First-principles data

Task: estimate the r²SCAN result for Sr2MgPd3Ga4 (P-4m2).
Answer: bare intraband plasma frequency ħω_p 5.00 eV, lowest principal unscreened plasma frequency 4.01 eV, lowest bulk plasmon energy 12.26 eV, plasmonic FOM (−Re ε/Im ε) at 633 nm 1.3, αs (opaque sample) 28 % and visible transmittance T_vis at a film thickness of 10 nm 40 %

Task: estimate the r²SCAN result for BaPt2GeSi (P4/nmm).
Answer: bare intraband plasma frequency ħω_p 4.51 eV, lowest principal unscreened plasma frequency 2.50 eV, lowest bulk plasmon energy 12.72 eV, plasmonic FOM (−Re ε/Im ε) at 633 nm 0.54, αs (opaque sample) 37 % and visible transmittance T_vis at a film thickness of 10 nm 32 %

Task: estimate the r²SCAN result for MoCrPt6 (P4/mmm).
Answer: bare intraband plasma frequency ħω_p 3.97 eV, lowest principal unscreened plasma frequency 2.90 eV, plasmonic FOM (−Re ε/Im ε) at 633 nm 0.06, αs (opaque sample) 33 %, visible transmittance T_vis at a film thickness of 10 nm 12 % and energy width ΔE of the hyperbolic window 0.00 eV

Task: estimate the r²SCAN result for Mg3Al (No. 194).
Answer: bare intraband plasma frequency ħω_p 7.07 eV, lowest principal unscreened plasma frequency 6.90 eV, lowest bulk plasmon energy 12.15 eV, plasmonic FOM (−Re ε/Im ε) at 633 nm 1.7, αs (opaque sample) 14 % and visible transmittance T_vis at a film thickness of 10 nm 16 %

Q: What does r²SCAN give for Sc11Ru4 (Fm-3m)?
A: The bare intraband plasma frequency ħω_p is 1.64 eV, the lowest bulk plasmon energy is 10.10 eV, the αs (opaque sample) is 48 %, the visible transmittance T_vis at a film thickness of 10 nm is 20 % and the average imaginary part of the interband relative permittivity (800–2500 nm) is 31.

Q: What does r²SCAN give for YCo3Al2 (No. 191)?
A: The bare intraband plasma frequency ħω_p is 3.18 eV, the lowest principal unscreened plasma frequency is 2.05 eV, the lowest bulk plasmon energy is 16.65 eV, the plasmonic FOM (−Re ε/Im ε) at 633 nm is 0.19, the αs (opaque sample) is 40 % and the visible transmittance T_vis at a film thickness of 10 nm is 29 %.

Q: What does r²SCAN give for Ba3Ag3Al8 (Immm)?
A: The bare intraband plasma frequency ħω_p is 3.02 eV, the lowest principal unscreened plasma frequency is 2.88 eV, the lowest bulk plasmon energy is 10.39 eV, the αs (opaque sample) is 43 %, the visible transmittance T_vis at a film thickness of 10 nm is 21 % and the energy width ΔE of the hyperbolic window is 0.00 eV.

Task: estimate the r²SCAN result for Ni3Ir2B2 (No. 12).
Answer: bare intraband plasma frequency ħω_p 4.09 eV, lowest principal unscreened plasma frequency 3.42 eV, lowest bulk plasmon energy 23.57 eV, plasmonic FOM (−Re ε/Im ε) at 633 nm 0.32, αs (opaque sample) 37 % and visible transmittance T_vis at a film thickness of 10 nm 27 %

Q: What does r²SCAN give for VRuIr2 (No. 123)?
A: The bare intraband plasma frequency ħω_p is 6.27 eV, the lowest principal unscreened plasma frequency is 6.17 eV, the αs (opaque sample) is 30 %, the visible transmittance T_vis at a film thickness of 10 nm is 7 %, the energy width ΔE of the hyperbolic window is 0.00 eV and the average imaginary part of the interband relative permittivity (800–2500 nm) is 62.

Q: What does r²SCAN give for NbVB4 (No. 71)?
A: The bare intraband plasma frequency ħω_p is 4.85 eV, the lowest bulk plasmon energy is 23.50 eV, the plasmonic FOM (−Re ε/Im ε) at 633 nm is 0.78, the αs (opaque sample) is 32 %, the visible transmittance T_vis at a film thickness of 10 nm is 29 % and the average imaginary part of the interband relative permittivity (800–2500 nm) is 66.

Q: What does r²SCAN give for CoAl5 (No. 51)?
A: The bare intraband plasma frequency ħω_p is 5.30 eV, the lowest principal unscreened plasma frequency is 4.21 eV, the lowest bulk plasmon energy is 16.88 eV, the plasmonic FOM (−Re ε/Im ε) at 633 nm is 0.02, the αs (opaque sample) is 34 % and the visible transmittance T_vis at a film thickness of 10 nm is 13 %.

Task: estimate the r²SCAN result for Pd5ZnAl2 (No. 139).
Answer: bare intraband plasma frequency ħω_p 6.28 eV, lowest principal unscreened plasma frequency 5.71 eV, plasmonic FOM (−Re ε/Im ε) at 633 nm 0.59, αs (opaque sample) 34 %, visible transmittance T_vis at a film thickness of 10 nm 32 % and energy width ΔE of the hyperbolic window 0.00 eV